First-principles data

| formula | symmetry | case | method | result |
|---|---|---|---|---|
| La1 O6 Pu1 Rb2 | Fm$\bar{3}$m | - | r²SCAN+U | largest sphere-integrated spin magnetic moment 1.28 μ_B |
| N3 Zr4 | C2/m | - | r2SCAN | elastic stiffness constant C$_{11}$ 349 GPa; elastic stiffness constant C$_{12}$ 130 GPa; elastic stiffness constant C$_{13}$ 146 GPa; elastic stiffness constant C$_{22}$ 366 GPa; elastic stiffness constant C$_{23}$ 128 GPa; elastic stiffness constant C$_{33}$ 366 GPa |
| Ag2 Ca1 Mg1 Sb2 | Pm | Sb-121 Mossbauer data | r2SCAN | average isomer shift relative to InSb 0.93 mm/s |
| Ca5PdO6 | C2/m | - | r2SCAN | Pugh ratio (K/G) 1.63; speed of longitudinal sound waves 7.34 km/s; S-wave velocity V$_S$ 4.27 km/s; v$_m$ 4.73 km/s; Debye temperature T$_D$ 595 K; minimal lattice thermal conductivity (k$_{min}$) 1.6 W m⁻¹ K⁻¹ |
| K2 Pb2 S6 U1 | C2/m | - | r²SCAN+rVV10 | mean net atomic charge of K from Bader analysis 0.83 e; mean net atomic charge of Pb from Bader analysis 1.08 e; mean net atomic charge of U from Bader analysis 2.18 e; mean net atomic charge of S from Bader analysis -1.00 e |
| LaYRhGa | Amm2 | - | r2SCAN | E$_{form}$ -0.74 eV atom⁻¹ |
| ordered Na$_{1.5}$Li$_{1.5}$AlF$_6$ | Ia$\bar{3}$d | - | r2SCAN | principal EFG component V$_{zz}$ at the Na site -0.42 ×10²¹ V/m²; (V$_{xx}$ − V$_{yy}$)/V$_{zz}$ at the Na site 0.81; Na NQCC (absolute value) 1.05 MHz; max. NQR freq. (Na) 0.581 MHz; principal EFG component V$_{zz}$ at the Li site -0.008 ×10²¹ V/m²; (V$_{xx}$ − V$_{yy}$)/V$_{zz}$ at the Li site 0.00 |
| Au2 Ge1 Ni1 O4 | P2/m | - | r²SCAN+U | Ge NQCC (absolute value) 40.9 MHz; max. NQR freq. (Ge) 6.59 MHz |
| Cl2 Fe2 O5 Sr3 | I4/mmm | - | r²SCAN+U | m$_h$ (∥ ab) 0.70 mₑ |
| Al3 Ga4 Zn4 | P$\bar{1}$ | - | r2SCAN | shortest Zn–Ga bond length 2.58 angstrom; shortest Zn–Al bond length 2.67 angstrom |
| Cr1 Gd1 O4 | I4$_1$22 | - | r²SCAN+U | mean Bader basin volume V$_{Bader}$ of Gd 13.9 Å³; mean Bader basin volume V$_{Bader}$ of Cr 7.6 Å³; mean Bader basin volume V$_{Bader}$ of O 15.0 Å³ |
| Ba1 Ce1 Cu1 S2 Se1 | Cmcm | - | r²SCAN+rVV10 | electron occupation of the 5p subshell per barium atom 6.0; band center ε_5p − E$_{VBM}$ of occupied Ba states -13.89 eV; electron occupation of the 5d subshell per cerium atom 1.9; electron occupation of the 4f subshell per cerium atom 1.3; band center ε_4f − E$_{VBM}$ of occupied Ce states -0.26 eV; electron occupation of the 3d subshell per copper atom 9.7 |